Calculated properties

Formula  Space group  Case  Theory  E_vac − EF [eV]
PdBiAs  P213  (001) facet, film 12.7 angstroms in thickness  HSE06 hybrid DFT  4.47
nickel monogermanide (NiGe)  -  thin (10-10)-oriented layer, ca. 10 Å thick  MGGAC  4.84